Simulation summary

DFT (PBEsol) gives Pt5Pd2Zn intermetallic [I4/mmm] ((100) biaxial strain, ε = +2.4%) a volume of 15 Å³/atom.

M06-2X predicts that NaLiRaSnTe4 [I-4] has an onset of strong absorption (10 per μm) of 4.963 eV, a reflectance at 589 nm of 14.04 %, a refractive index at 589 nm of 2.199, an extinction coefficient at 589 nm of 0.000, a refractive index at 193 nm of 3.149 and an extinction coefficient at 193 nm of 0.804.

HSE12s predicts that FeCo3Si2 [C2/m] (at 10 GPa) has a net magnetic moment of 1.2 μB/atom.

MACE-MPA-0 (machine-learned potential) gives NiCo6In [P4/mmm] a formation energy of 0.1 eV/atom.

SOGGA gives V5Cr4 intermetallic [I4/mmm] a density of states within about 0.2 eV of the Fermi level of 0.986 states/eV per atom.

hybrid DFT (HSE06) predicts that scandium nickel gallium germanide (Sc3NiGa3Ge2) [P-62m] has a computed band gap of 0.0 eV.

PET-MAD-S 1.6 (machine-learned potential) gives magnesium mercury selenide (Mg3Hg4Se7) [R3m] a shear modulus (Hill average) of 14.43 GPa, a Young's modulus (Hill average) of 39.28 GPa, an elastic constant C11 of 70.22 GPa, an elastic constant C12 of 36.61 GPa, an elastic constant C13 of 33.02 GPa and an elastic constant C33 of 77.16 GPa.

DFT (PBEsol) gives barium bismuth oxide (Ba2Bi2O7) [C2/m] a volume of 21 Å³/atom.

rVV10 gives Sn2VMo2Te10 [P-3m1] a net magnetic moment of 0.1 μB/atom.

optB88-vdW predicts that ordered Cs0.5Rb0.5Br0.5I0.5 [P4/mmm] (uniaxial [100] strain of -2%) has a computed smallest direct gap of 3.718 eV.

PET-OMat-S (machine-learned potential) gives IrNi3Ag4 [R3m] a bulk modulus of 145 GPa.

DFT (PBEsol) gives TaMn4Mo5 intermetallic [P4/mmm] a formation energy of 0.1 eV/atom.